Crystal, Space group, Method, Magnetic moment per atom [Bohr magnetons per atom]
Li7CuO11, No. 8, DFT (PBE), 0.0
ZrCuSi2, P4/nmm, r2SCAN meta-GGA, 0.0
Y2Mg7S10, C2/m, DFT (PBE), 0.0
B2O3-I, P3121, DFT (PBE), 0.0